{"compound": "hexagonal InN (P63mc) with Ge substituting for 6.25% of the In atoms (2.0×10²¹ cm⁻³)", "system": "periodic array of neutral dopants, at the undoped r2SCAN lattice, no spin-orbit coupling", "method": "LAK on r2SCAN geometries", "remark": "the same calculation in HSE06 missed its lab check", "calculated ΔEg on doping (host-like band edges) [eV]": -0.181}